MgZn3Se3Te (P3m1), +0.5% biaxial strain parallel to (11-20) by HSE06 → lowest q = 0 optical phonon frequency ν_opt (minus sign if imaginary) 40.46 1/cm